Computed values

| compound | system | theory | remark | result |
|---|---|---|---|---|
| bare Cu(111) | Si(NCO)4 adsorbed on a full inhibitor layer of aniline (bound by aniline → C6H6N* + ½ H2; 5.4 per nm²), less one molecule per cell,, 1.48 nm² cell, gas at 10 Pa | transition-state theory on optB88-vdW//r²SCAN+rVV10 | not checked against measurements; with estimated vibrations | log10(θ) at adsorption-desorption equilibrium for the intact molecule, 250 °C, reactions ignored -8.8 |
| amorphous Al2O3 with 7.2 OH per 100 Å² of surface | reaction O-H* + InMe3 → O-InMe2* + CH4 (InMe3 = trimethylindium) at a full inhibitor layer of aniline (bound by aniline + OH* → C6H6N* + H2O; 4.5 per nm²), A = 1.11 nm² per cell | optB88-vdW//r²SCAN+rVV10 | not checked against measurements; one patch of a glass that a learned potential made; the slab has a lower form | energy of the transition state with respect to the separated reactants 0.96 eV; activation energy from the adsorbed state 1.52 eV; ΔE_TS, inhibited minus uninhibited surface, each at its best site 1.84 eV; energy change of reaction from isolated reactants to adsorbed products 0.22 eV; E(separated products) − E(separated reactants) -1.51 eV |
| amorphous MoO3 with 4.1 OH per nm² (a model of molybdenum's native oxide), carrying the product of Mo(MeCp)(CO)2(NO) → Mo(MeCp)(CO)(NO)* + CO | H2 adsorbed, 10 Pa gas pressure, 1.46 nm² cell | transition-state theory on r²SCAN+rVV10 | not checked against measurements; one patch of a glass that a learned potential made; the precursor's own reaction is doubtful | log10(θ) at adsorption-desorption equilibrium for the intact molecule, 250 °C, reactions ignored -7.9 |
| bare W(110) slab | reaction [C3H2N2]H* + Hf(NMe2)4 → [C3H2N2]Hf(NMe2)3* + HNMe2 (Hf(NMe2)4 = tetrakis(dimethylamido)hafnium) at a full inhibitor layer of imidazole (bound by imidazole → C3H3N2* + ½ H2; 6.1 per nm²), less one molecule per cell,, 10 Pa gas pressure, 1.48 nm² cell | transition-state theory on optB88-vdW//r²SCAN+rVV10 | not checked against measurements; with estimated vibrations | Arrhenius activation energy of the surface reaction starting from the adsorbed state at 250 °C 1.24 eV; log10 of the rate constant from the adsorbed state in s⁻¹ at 250 °C -3.5; log10 k_r (reverse reaction, k_r in s⁻¹) at 250 °C 9.2; log10 of the reaction probability per surface collision at 250 °C -11.3 |
| amorphous HfO2 with 6.7 OH per nm² | reaction O-H* + ZnEt2 → O-ZnEt* + C2H6 (ZnEt2 = diethylzinc), 1.19 nm² cell, gas at 10 Pa | transition-state theory on optB88-vdW//r²SCAN+rVV10 | r2SCAN+rVV10 missed its lab check on sticking probabilities; one patch of a glass that a learned potential made | log10 of the net rate per site in s⁻¹ at 150 °C, for this reaction in the absence of competing ones 2.9; log10 of the net rate per site in s⁻¹ at 250 °C, for this reaction in the absence of competing ones 2.1; log10 of the net rate per site in s⁻¹ at 350 °C, for this reaction in the absence of competing ones 1.6; log10 of the net rate per site in s⁻¹ at 450 °C, for this reaction in the absence of competing ones 1.3 |
| bare Ru(0001) | reaction Ru(tmm)(CO)3 → Ru(tmm)(CO)2* + CO* (Ru(tmm)(CO)3 = tricarbonyl(trimethylenemethane)ruthenium) at a full inhibitor layer of butanoic acid (bound by nPrCOOH → C4H7O2* + ½ H2; 6.3 per nm²), 1.57 nm² cell | optB88-vdW//r²SCAN+rVV10 | not checked against measurements; a surface atom is drawn up, over an unknown barrier; the inhibitors move aside, over an unknown barrier; the top may be a constrained point on the way into the layer | energy of the transition state with respect to the separated reactants 6.34 eV; ΔE_TS, inhibited minus uninhibited surface, each at its best site 9.49 eV |
| amorphous Ta2O5 with 4.7 OH per 100 Å² of surface | MoO2Cl2 adsorbed on a full inhibitor layer of acetylacetone (enol) (bound by Hacac + OH* → C5H7O2* + H2O; 3.1 per nm²), A = 1.27 nm² per cell | optB88-vdW//r²SCAN+rVV10 | not checked against measurements; one patch of a glass that a learned potential made; the adsorbed precursor has a lower state, perhaps behind a barrier; the slab has a lower form | molecular E_ads, negative for exothermic adsorption -1.01 eV |
| Si(100)-(2×1), with one OH and one H on each dimer, and every OH on the same side of the row | HfCl4 adsorbed on a full inhibitor layer of (dimethylamino)trimethylsilane (bound by SiMe3(NMe2) + H* → SiC3H9* + C2H7N; 3.4 per nm²), less one molecule per cell,, 1.18 nm² cell, gas at 10 Pa | transition-state theory on optB88-vdW//r²SCAN+rVV10 | not checked against measurements; with estimated vibrations | log10(θ) at adsorption-desorption equilibrium for the intact molecule, 250 °C, reactions ignored -3.7 |
| bare TiN(100) slab | bis(acetylacetonato)dioxomolybdenum adsorbed, 10 Pa gas pressure, 1.78 nm² cell | transition-state theory on rev-vdW-DF2//r²SCAN+rVV10 | not checked against measurements; crowded by its periodic images; the adsorbed molecule has a nearly broken bond | log10(θ) at adsorption-desorption equilibrium for the intact molecule, 250 °C, reactions ignored 0.0 |
| amorphous SiO2 with 4.1 OH per 100 Å² of surface | reaction O-H* + LaCp3 → O-La(C5H5)2* + CpH (LaCp3 = tris(cyclopentadienyl)lanthanum) at a full inhibitor layer of (dimethylamino)trimethylsilane (bound by SiMe3(NMe2) + H* → SiC3H9* + C2H7N; 2.8 per nm²), less one molecule per cell,, 10 Pa gas pressure, 1.45 nm² cell | transition-state theory on r²SCAN+rVV10 | not checked against measurements; one patch of a glass that a learned potential made; the slab has a lower form; with estimated vibrations | Arrhenius activation energy of the surface reaction starting from the adsorbed state at 250 °C 0.62 eV; log10 of the prefactor of the reaction from the adsorbed state in s⁻¹ at 250 °C 11.5; log10 of the rate constant from the adsorbed state in s⁻¹ at 250 °C 5.5; log10 k_r (reverse reaction, k_r in s⁻¹) at 250 °C 8.6; log10 of the reaction probability per surface collision at 250 °C -3.4 |
| AlN(0001), with NH2 on three in four of the top Al atoms and NH3 on the rest, carrying the product of Mo(MeCp)(CO)2(NO) → Mo(MeCp)(CO)(NO)* + CO | reaction Mo(MeCp)(CO)(NO)* + H2 → MoH(CO)(NO)* + MeCpH, 1.00 nm² cell, gas at 10 Pa | transition-state theory on HSE06-D3(BJ)//r²SCAN+rVV10 | not checked against measurements; other bonds change too; the adsorbed and transition states count from slightly different forms of the surface; the polar slab has an unscreened field; the reference surface relaxed to a lower form | log10 of the net rate per site in s⁻¹ at 150 °C, for this reaction in the absence of competing ones -13.5; log10 of the net rate per site in s⁻¹ at 250 °C, for this reaction in the absence of competing ones -10.3; log10 of the net rate per site in s⁻¹ at 350 °C, for this reaction in the absence of competing ones -8.1; log10 of the net rate per site in s⁻¹ at 450 °C, for this reaction in the absence of competing ones -6.5 |
| hydroxylated hexagonal La2O3(0001) slab with a surface OH concentration of 10.0 nm⁻² | reaction Ru(tmm)(CO)3 → RuC7H6O3* (in which the surface's O-H bond parts; Ru(tmm)(CO)3 = tricarbonyl(trimethylenemethane)ruthenium) at a full inhibitor layer of butanethiol (bound by BuSH + OH* → C4H9S* + H2O; 5.8 per nm²), less one molecule per cell,, A = 1.20 nm² per cell | HSE06-D3(BJ)//r²SCAN+rVV10 | not checked against measurements; a higher saddle may lie on the way; an unconfirmed saddle; the slab has a lower form; the surface has many forms, and lower ones may exist | energy of the transition state with respect to the separated reactants 1.81 eV; activation energy from the adsorbed state 2.44 eV; ΔE_TS, inhibited minus uninhibited surface, each at its best site 2.03 eV |
| hydroxylated (0001) face of hexagonal wurtzite ZnO with OH in bridging positions at 5.6 groups per nm² | bis(ethylcyclopentadienyl)ruthenium adsorbed on a full inhibitor layer of butanethiol (bound by BuSH + OH* → C4H9S* + H2O; 5.5 per nm²), less one molecule per cell,, A = 1.44 nm² per cell | transition-state theory on optB88-vdW//r²SCAN+rVV10 | not checked against measurements; the polar slab has an unscreened field; with estimated vibrations | common logarithm of k_des in s⁻¹ for the molecularly adsorbed species leaving intact at 150 °C 10.4; common logarithm of k_des in s⁻¹ for the molecularly adsorbed species leaving intact at 250 °C 11.9; common logarithm of k_des in s⁻¹ for the molecularly adsorbed species leaving intact at 350 °C 12.9 |
| amorphous InGaZnO4 with 6.9 OH per 100 Å² of surface | reaction [C6H5N]H* + Ru(EtCp)2 → [C6H5N]Ru(EtCp)* + EtCpH (Ru(EtCp)2 = bis(ethylcyclopentadienyl)ruthenium) at a full inhibitor layer of aniline (bound by aniline + OH* → C6H6N* + H2O; 4.3 per nm²), less one molecule per cell,, A = 1.16 nm² per cell | HSE06-D3(BJ)//r²SCAN+rVV10 | not checked against measurements; a higher saddle may lie on the way; one patch of a glass that a learned potential made; the slab has a lower form | energy of the transition state with respect to the separated reactants 3.77 eV |
| Si0.5Ge0.5(100)-2×1 surface with one chlorine atom bonded to each end of every dimer | reaction Cl* + SiH3Cl → H* + SiH2Cl2, A = 1.22 nm² per cell | r²SCAN+rVV10 | one random arrangement of the alloy | length of the H-Si bond created by the reaction, measured in the product 1.49 Å |
| wz-CoO(0001) with 5.7 bridging OH nm⁻², as a model of the native oxide on cobalt | reaction C4H9S* → C4H8 + SH* at a full inhibitor layer of butanethiol (bound by BuSH + OH* → C4H9S* + H2O; 5.7 per nm²), A = 1.40 nm² per cell | transition-state theory on optB88-vdW//r²SCAN+rVV10 | r2SCAN+rVV10 missed its lab check on layers' densities and losses; a lower path may exist; a structure isn't fully relaxed; this method nearly closes the oxide's gap | k_B T² d ln k_fwd/dT at 250 °C 1.79 eV; 250 °C rate constant in the forward direction, as log10(k/s⁻¹) -3.5; log10 k_r (reverse reaction, k_r in s⁻¹) at 250 °C 2.4 |
| amorphous TiO2 with 4.1 OH per 100 Å² of surface | reaction O-H* + TiCl4 → O-TiCl3* + HCl at a full inhibitor layer of (dimethylamino)trimethylsilane (bound by SiMe3(NMe2) + H* → SiC3H9* + C2H7N; 3.4 per nm²), less one molecule per cell,, A = 1.46 nm² per cell | r²SCAN+rVV10 | one patch of a glass that a learned potential made | length of the reacting H–Cl bond in the transition-state structure 1.51 Å; length of the reacting Ti–O bond in the transition-state structure 2.20 Å; length of the reacting O–H bond in the transition-state structure 1.24 Å; length of the reacting Ti–Cl bond in the transition-state structure 2.86 Å |
| bare Mo(110) slab | (cyclopentadienyl)indium adsorbed on a full inhibitor layer of aniline (bound by aniline → C6H6N* + ½ H2; 2.6 per nm²), less one molecule per cell,, 10 Pa gas pressure, 1.54 nm² cell | transition-state theory on optB88-vdW//r²SCAN+rVV10 | not checked against measurements; with estimated vibrations | log10(θ) at adsorption-desorption equilibrium for the intact molecule, 250 °C, reactions ignored 0.0 |
| hydroxylated monoclinic ZrO2(-111), with 4.5 bridging OH per nm² | reaction Zr(NMe2)4 → Zr(NMe2)3* + NMe2* (Zr(NMe2)4 = tetrakis(dimethylamido)zirconium) at a full inhibitor layer of aniline (bound by aniline + OH* → C6H6N* + H2O; 2.3 per nm²), less one molecule per cell,, 1.33 nm² cell | HSE06-D3(BJ)//r²SCAN+rVV10 | not checked against measurements | energy of the transition state with respect to the separated reactants -1.80 eV; activation energy from the adsorbed state 0.52 eV; ΔE_TS, inhibited minus uninhibited surface, each at its best site 0.15 eV |
| amorphous WO3 with 4.1 OH per nm² (a model of tungsten's native oxide) | HfCl4 adsorbed on a full inhibitor layer of butylphosphonic acid (bound by BuPO3H2 + OH* → PC4H10O3* + H2O; 1.4 per nm²), less one molecule per cell,, 1.46 nm² cell, gas at 10 Pa | transition-state theory on rev-vdW-DF2//r²SCAN+rVV10 | not checked against measurements; one patch of a glass that a learned potential made; with estimated vibrations | log10(θ) at adsorption-desorption equilibrium for the intact molecule, 250 °C, reactions ignored -4.4 |
| amorphous Si3N4 with 4.3 NH2 and 4.3 NH per nm² | H2O adsorbed on a full inhibitor layer of 1,2,4-triazole (bound by triazole + NH2* → C2H2N3* + NH3; 3.4 per nm²), 1.16 nm² cell | transition-state theory on r²SCAN+rVV10 | this method missed its lab check on layers' densities and losses; one patch of a glass that a learned potential made; the slab has a lower form | activation energy for molecular desorption from the Arrhenius equation at 250 °C 0.70 eV; log10 of the desorption prefactor of the molecularly adsorbed species in s⁻¹ at 250 °C 16.6; common logarithm of k_des in s⁻¹ for the molecularly adsorbed species leaving intact at 150 °C 8.2; common logarithm of k_des in s⁻¹ for the molecularly adsorbed species leaving intact at 250 °C 9.8; common logarithm of k_des in s⁻¹ for the molecularly adsorbed species leaving intact at 350 °C 10.9; common logarithm of k_des in s⁻¹ for the molecularly adsorbed species leaving intact at 450 °C 11.7 |
| clean distorted cubic-phase TaN(100) | acetylacetone (enol) adsorbed, A = 1.54 nm² per cell | r²SCAN+rVV10 | a structure isn't fully relaxed; the ideal slab's distortion is peculiar to this cell | dipole moment change per cell upon adsorption (positive end outward = positive) 0.11 e Å; work-function shift on adsorption -0.09 eV; adsorption-energy ZPE correction 0.03 eV; harmonic-limit adsorption entropy at 250 °C, 1 bar -231 J/(mol K) |